Task: estimate the evGW0@r2SCAN result for C<sub>2</sub>H<sub>3</sub>AuClN (No. 11).
Answer: theoretical bandgap 6.04 eV